PBEsol, on the structure from r2SCAN+U, of the electrons alone, at long wavelengths gives CoO8SnTa2 (space group Cmmm, #65) a n_PBEsol of 2.519 and a PBEsol birefringence of 0.248.

an optimally tuned hybrid with spin-orbit coupling predicts that Ca10F16Se3 (space group Pmm2, #25) has a computed E_gap of 3.02 eV.

Boltzmann equation in r2SCAN predicts that ordered Ga0.5Al0.5Ge0.5Si0.5As (space group Pmn2_1, #31) has a relative coherence contribution to the lattice thermal conductivity at 300 K (BTE, r2SCAN) of 0.30 %, an anisotropy factor κ_lat(max)/κ_lat(min) at T = 300 K from the BTE with the r2SCAN meta-GGA of 1.28, a r2SCAN BTE phonon thermal conductivity κph in the direction of poorest heat conduction at 300 K of 35.13 W/(m·K), a r2SCAN BTE mode-averaged phonon linewidth normalized by frequency at 300 K of 0.33 % and a directionally averaged lattice contribution to the thermal conductivity at 300 K (DFT, r2SCAN) of 38.7 W/(m·K).

PBEsol gives Na2Zn17 (space group R-3m, #166) (wavelength: 633, thickness: 10) a colour coordinate b* of 0.0, a CIELAB chroma C*ab of 0.0, an α_sol (flat surface) of 19 %, a luminous transmittance in daylight (10 nm film) of 15 %, a hyperbolic bandwidth of 0.00 eV and a variation of reflectance R with polarisation at 633 nm of 5 points.

r2SCAN predicts that MnN9Si4Ta2 (space group P3m1, #156) has a ratio of the second-largest to the largest principal plasma energy of 1, an α_sol (flat surface) of 76 %, a luminous transmittance in daylight (200 nm film) of 22 %, a localised surface plasmon Q factor (−ε1/ε2) for 555 nm light of 0.00, an optical reflectivity at a wavelength of 555 nm of 21 % and a variation of reflectance R with polarisation at 555 nm of 1 points.

r2SCAN gives AlB2-type titanium diboride a r2SCAN resistivity of a square wire of width 8 nm at 300 K of 30.1 μΩ·cm.

the Bethe-Salpeter equation (on r2SCAN's bands) predicts that As9Cl26Sb (space group P-1, #2) has an Eb^BSE (lowest singlet exciton) of 1.062 eV, an exciton singlet–triplet splitting of 1263.8 meV, an energy of the first non-dark singlet exciton relative to the lowest singlet of 439 meV and an energy of the first bright exciton relative to the lowest singlet exciton of 751 meV.

HSE06+D3 gives Cu2Te2V (space group P-3m1, #164) a highest magnetic moment on any atom of 2.67 Bohr magnetons, a μ_0M_s of 0.00 T and an energy gain of the FM state over the most stable alternative spin configuration of -9 meV per magnetic atom.